Crystal & Case & Functional & Remark & Result \\
\hline
freestanding monolayer h-BN & one impact of a neutral 5 eV Cl atom, θ = 0°, impact parameters 0.71 Å to the topmost B and 0.73 Å to the topmost N, T = 0 K, depth z positive into the slab from the highest host atom, z < 0 above it & r2SCAN molecular dynamics & one trajectory, not a mean & depth of the projectile (at 165.9 fs) -2.66 Å \\
β-Si$_3$N$_4$(0001), bare and reconstructed & one impact of a neutral 50 eV Ar atom, incident at 75° from the normal, on a line that passes 0.98 Å from N at the top and 1.38 Å from Si 0.6 Å below the top, slab at 0 K, depths below the host's highest atom, negative above it & r2SCAN molecular dynamics & one trajectory, not a mean & depth of the projectile (at 25.9 fs) -2.21 Å; depth of the projectile (at 30.1 fs) -2.06 Å; depth of the projectile (at 53.9 fs) -1.32 Å; depth of the projectile (at 75 fs) -1.67 Å; depth of the projectile (at 99.2 fs) -2.45 Å; depth of the projectile (at 128.1 fs) -3.46 Å \\
initially clean Si(100)-p(2×2) buckled-dimer surface with Cl at a coverage of 10.2 × 10¹⁴ cm⁻² & one impact of a neutral 50 eV Ar atom, normal incidence, aimed at a point 0.1 Å from the middle of the widest gap between the top atoms, trajectory passing 0.29 Å from Cl 1.1 Å below the top and 0.60 Å from Si 3.0 Å below the top, slab at 0 K, depth measured down from the host's highest atom, negative above it & r2SCAN molecular dynamics & the slab is thin for this impact; one trajectory, not a mean & depth of the projectile (at 35.3 fs) 0.36 Å; depth of the projectile (at 52.4 fs) 0.46 Å; depth of the projectile (at 123.2 fs) 0.13 Å; depth of the projectile (at 206.6 fs) -0.74 Å; depth of the projectile (at 290.3 fs) -1.68 Å; depth of the projectile (at 374.3 fs) -2.60 Å \\
bare W(110) & one impact of a neutral 25 eV Xe atom, incident along the normal, on a line that passes 0.87 Å from W at the top and 0.84 Å from W 2.1 Å below the top, slab at 0 K, depths below the host's highest atom, negative above it & r2SCAN molecular dynamics & one trajectory, not a mean & depth of the projectile (at 1.3 fs) -4.57 Å; depth of the projectile (at 11.6 fs) -3.95 Å; depth of the projectile (at 22.3 fs) -3.30 Å; depth of the projectile (at 33 fs) -2.65 Å; depth of the projectile (at 44.1 fs) -2.00 Å; depth of the projectile (at 54.8 fs) -1.51 Å \\
uncovered TiN(100) substrate & one impact of a neutral 25 eV Cl atom, at normal incidence, aim 0.1 Å from the highest Ti, passing 0.10 Å from Ti at depth 0.2 Å and 0.10 Å from N at depth 2.2 Å, slab at T = 0 K, depths relative to the highest host atom (positive below, negative above) & r2SCAN molecular dynamics & one trajectory, not a mean & depth of the projectile (at 44.7 fs) -2.03 Å \\
monolayer of WSe2 & one impact of a neutral 50 eV Ar atom, incident along the normal, aimed at a point 0.1 Å from the middle of the widest gap between the top atoms, on a line that passes 1.81 Å from Se at the top and 1.94 Å from Se at the top, slab at 0 K, depths below the host's highest atom, negative above it & r2SCAN molecular dynamics & one trajectory, not a mean & depth of the projectile (at 0.8 fs) -3.42 Å; depth of the projectile (at 5 fs) -2.77 Å; depth of the projectile (at 9.2 fs) -2.12 Å; depth of the projectile (at 13.5 fs) -1.47 Å; depth of the projectile (at 18 fs) -0.83 Å; depth of the projectile (at 19.9 fs) -0.57 Å \\
m-HfO$_2$(-111) fluorinated to 18.3 F atoms/nm² & one impact of a neutral 25 eV Cl atom, polar angle 0°, aim 0.1 Å from highest Hf, trajectory clearing F at 1.8 Å above the top by 0.54 Å and Hf at the top by 0.10 Å, T$_{slab}$ = 0 K, depth origin at the host's highest atom, positive downward & r2SCAN molecular dynamics & one trajectory, not a mean & depth of the projectile (at 35 fs) -1.95 Å; depth of the projectile (at 48.3 fs) -1.68 Å; depth of the projectile (at 79.5 fs) -1.95 Å; depth of the projectile (at 123.1 fs) -1.89 Å; depth of the projectile (at 149 fs) -1.98 Å; depth of the projectile (at 221 fs) -2.07 Å \\
monolayer of MoS2 & one impact of a neutral 25 eV Xe atom, incident along the normal, aimed at a point 0.1 Å from the highest Mo atom, on a line that passes 1.77 Å from S at the top and 1.80 Å from S at the top, slab at 0 K, depths below the host's highest atom, negative above it & r2SCAN molecular dynamics & one trajectory, not a mean & depth of the projectile (at 111.6 fs) -0.34 Å; depth of the projectile (at 196.6 fs) -0.73 Å; depth of the projectile (at 230.5 fs) -1.36 Å; depth of the projectile (at 255.4 fs) -2.00 Å; depth of the projectile (at 303.7 fs) -3.32 Å \\
restructured form of amorphous Al$_2$O$_3$ with F & one impact of a neutral 25 eV Ar atom, incidence 0° from the normal, target 0.1 Å from the outermost atom, F, straight path 0.07 Å from F elevated 1.3 Å above the top and 0.98 Å from Al at the top, T$_{slab}$ = 0 K, depth counted down from the host's highest atom, negative above & r2SCAN molecular dynamics & one trajectory, not a mean; a learned potential made the glass & depth of the projectile (at 1.2 fs) -4.54 Å; depth of the projectile (at 7.1 fs) -3.89 Å; depth of the projectile (at 13 fs) -3.25 Å; depth of the projectile (at 20.5 fs) -2.58 Å; depth of the projectile (at 39.8 fs) -1.94 Å; depth of the projectile (at 67 fs) -1.32 Å \\